{"formula": "Mg2S4SeZn3", "sg": "No. 119", "xc": "HSE06", "calculated band gap [eV]": 3.56}
{"formula": "CS14", "sg": "No. 166", "xc": "LDA", "calculated band gap [eV]": 2.35}
{"formula": "C8H12O4", "sg": "P-1", "case": "at 6 GPa", "xc": "LDA", "calculated band gap [eV]": 2.91}
{"formula": "AlAsGa5P5", "sg": "No. 156", "xc": "LDA", "calculated band gap [eV]": 1.01}
{"formula": "Au3Bi3Te5Se", "sg": "Cm", "xc": "PBEsol", "remark": "doubtful: the cells may differ in a second way, such as a distortion that only some of them made, so their differences needn't come from the stated change", "calculated band gap [eV]": 0.00}
{"formula": "Re2AlGaSi2", "sg": "I-4m2", "xc": "HSEsol", "calculated band gap [eV]": 0.95}
{"formula": "Cl6IP", "sg": "No. 113", "case": "at 8 GPa", "xc": "HSE06+D3", "calculated band gap [eV]": 3.74}
{"formula": "Co2Sb2Y", "sg": "No. 139", "xc": "HSE06", "calculated band gap [eV]": 0.00}
{"formula": "C10H8BCl2N2", "sg": "No. 2", "case": "at 2 GPa", "xc": "r2SCAN+D3(BJ)-ATM", "remark": "doubtful: the gap is so narrow that the bands may be crossed or inverted", "calculated band gap [eV]": 0.13}
{"formula": "BrC3Cl3N2S3", "sg": "No. 11", "xc": "rVV10", "calculated band gap [eV]": 1.69}
{"formula": "SrLa2SnO6", "sg": "R3", "case": "+2% biaxial strain in the (0001) plane", "xc": "DD-PBE0", "calculated band gap [eV]": 5.46}
{"formula": "Sb6SeTe8", "sg": "No. 156", "xc": "CAM-B3LYP", "calculated band gap [eV]": 2.21}
{"formula": "MgSSeSn", "sg": "No. 186", "xc": "HSE06", "calculated band gap [eV]": 1.73}
{"formula": "C28H24N2O4S4", "sg": "No. 2", "case": "at 3 GPa", "xc": "r2SCAN+rVV10", "calculated band gap [eV]": 0.85}
{"formula": "Al2S3", "sg": "No. 109", "xc": "r2SCAN", "calculated band gap [eV]": 3.69, "observed": "Al2S3 (P61): band gap = 4.1 eV"}
{"formula": "HfSSe", "sg": "No. 3", "xc": "HSE06+D3(BJ)", "calculated band gap [eV]": 2.08}
{"formula": "Se2Ta", "sg": "No. 166", "xc": "HSE06+D3(BJ)", "calculated band gap [eV]": 0.00, "observed": "Se2Ta (phase not stated): band gap = 0 eV (a metal, no gap)"}
{"formula": "As2KORbSc2", "sg": "No. 107", "xc": "HSE06", "calculated band gap [eV]": 0.67}
{"formula": "Nb3Ta4", "sg": "No. 139", "xc": "r2SCAN", "calculated band gap [eV]": 0.00}
{"formula": "Ni5Sn", "sg": "R32", "case": "spins alternating (10-10) planes", "xc": "AM05", "calculated band gap [eV]": 0.00}
{"formula": "N4SnY2Zn", "sg": "No. 121", "xc": "GW (G₀W₀@r2SCAN)", "calculated band gap [eV]": 1.61}
{"formula": "O8Pb3Sr2", "sg": "No. 12", "xc": "AM05", "calculated band gap [eV]": 1.04}
{"formula": "Rb2ZrClBr5", "sg": "I4mm", "xc": "HSE06", "calculated band gap [eV]": 3.95}
{"formula": "Co3Nb", "sg": "No. 139", "case": "at 6 GPa", "xc": "optPBE-vdW", "calculated band gap [eV]": 0.00}
{"formula": "Ti2VPt", "sg": "Ama2", "xc": "r2SCAN", "calculated band gap [eV]": 0.00}
{"formula": "AlRu9", "sg": "No. 187", "case": "-1.5% biaxial strain in the (11-20) plane, other dimensions held", "xc": "PBEsol", "calculated band gap [eV]": 0.00}
{"formula": "Pb3SeTe2", "sg": "No. 71", "xc": "HSE06", "calculated band gap [eV]": 0.98}
{"formula": "C6H4ClNO2", "sg": "No. 1", "case": "at 4 GPa", "xc": "LDA", "calculated band gap [eV]": 2.64}
{"formula": "AuBiOSe", "sg": "No. 129", "xc": "HSE06", "calculated band gap [eV]": 0.63}
{"formula": "AuIn2Ti", "sg": "No. 123", "xc": "HSE06", "calculated band gap [eV]": 0.00}
{"formula": "InGa2Sc3N6", "sg": "Amm2", "case": "+1% biaxial strain in the (001) plane", "xc": "HSE06", "calculated band gap [eV]": 1.37}
{"formula": "HfPt2S2Se4", "sg": "No. 156", "case": "at 0.5 GPa", "xc": "HSE06+D3", "calculated band gap [eV]": 0.62}